First-principles data

| compound | case | method | remark | result |
|---|---|---|---|---|
| amorphous W80P20 (a-W80P20) | melt-quenched, atoms at rest | PBEsol + Kubo-Greenwood | the same calculation in r2SCAN missed its lab check on glasses; a learned potential made the glass | electrical resistivity in the T → 0 limit 143 μΩ-cm |
| 4-atom Pt cluster on the bare ZrN(100) surface | lowest form found, unreacted with the surface | DFT (PBEsol) | the same calculation in r2SCAN+rVV10 missed its lab check | energy per atom to break the cluster up completely into isolated adatoms on the surface 0.57 eV; energy required to detach a single atom from the cluster onto the bare surface as an isolated adatom 0.80 eV; formation energy per metal atom (reference: bulk metal) 0.65 eV; reaction energy for dissociation into adsorbed fragments of 2 and 2 atoms 1.66 eV |
| amorphous WO3 slab with a surface OH density of 4.1 per nm², modeling the native oxide on tungsten | MoO2Cl2 adsorbed, 1.46 nm² cell | transition-state theory on ωB97M-V//r2SCAN+rVV10 | not checked against measurements; one patch of a glass that a learned potential made | Arrhenius E_a for molecular desorption at 250 °C 0.72 eV; base-10 logarithm of the rate constant for desorption of the intact molecule in s⁻¹ at 150 °C 8.4; base-10 logarithm of the rate constant for desorption of the intact molecule in s⁻¹ at 250 °C 10.0; base-10 logarithm of the rate constant for desorption of the intact molecule in s⁻¹ at 350 °C 11.1; base-10 logarithm of the rate constant for desorption of the intact molecule in s⁻¹ at 450 °C 11.9 |
| the gas-phase dissociation Fe(CO)3(NMe3) → Fe(CO)3 + NMe3 | - | r2SCAN-D4//ωB97X-D3(BJ) | not checked against measurements | energy required to break the bond at T = 0 K 1.50 eV |
| NH3* + Br* -> NH2* + HBr* step on the Si-terminated C54-TiSi2(111) slab | - | rev-vdW-DF2 | this method missed its lab check | activation energy E_a (reference: reactants adsorbed separately) 1.14 eV |
| amorphous InGaO_x (In/Ga = 1/1) | Ga atom (bonded to 5 O; 3.22 Å from the defect) at an O vacancy holding two H (charge 0; as two H on metals; the missing O was bonded to 1 In and 2 Ga; nearest metals Ga at 1.9 Å, Ga at 2.0 Å, In at 2.2 Å, In at 3.2 Å and Ga at 3.2 Å) | LAK on r2SCAN geometries | such values missed their lab check; a learned potential made the glass; the sign means little, as η is near 1 | ⁷¹Ga C_Q -19.1 MHz |
| reaction MoO(acac)2* → MoO(acac)* + acac* on Mo(321) | acac: acetylacetonate | r2SCAN+rVV10//rev-vdW-DF2 | the same calculation in rev-vdW-DF2 missed its lab check | energy barrier for the surface reaction from the adsorbed initial state 0.72 eV |
| OH-terminated wz-CoO(0001), 5.7 bridge-bonded OH per nm², a model for cobalt's native oxide | reaction C5H7O2* + H2 → Hacac + H* at a full inhibitor layer of acetylacetone (enol) (bound by Hacac + OH* → C5H7O2* + H2O; 2.8 per nm²), 1.40 nm² cell | r2SCAN+rVV10 | this method missed its lab check on layers' densities and losses; a higher saddle may lie on the way | activation energy from the adsorbed state 1.36 eV; ΔE_TS (vs. separated reactants) 1.25 eV |
| gas-phase dissociative electron attachment e⁻ + ZrCp(NMe2) → ZrCp + NMe2⁻ | - | ωB97M-V//ωB97X-D3(BJ) | not checked against measurements; a ground state's spin is unsure | thermodynamic threshold energy at 0 K 3.35 eV |
| reaction Pt(CH2CHCH2)2(g) + SiH2I2(g) → PtSi(s) + 2 CH3CHCH2(g) + I2(g) | - | ωB97M-V with measured sublimation enthalpies and rev-vdW-DF2's formation energy of the solid | this method missed its lab check | ΔH(298 K) of reaction -2.31 eV |
| C2H2 adsorbed on Si-terminated tetragonal MoSi2(112) | - | rev-vdW-DF2 | this method missed its lab check | adsorption energy ΔE_ads (exothermic negative) -2.32 eV; formation energy with CH4(g) and H2(g) as reference states 2.18 eV |
| HF-covered Si(100), 6.8 molecules/nm² adsorbed on the clean p(2×2) buckled-dimer reconstruction | removal of one surface atom as SiF4(g), 1.18 nm² cell | rev-vdW-DF2//r2SCAN+rVV10 | not checked against measurements; a rebuilt layer, which a real surface needn't reach; an upper bound | lowest-energy removal cost among the sites examined, any ligands taken off the surface 2.57 eV |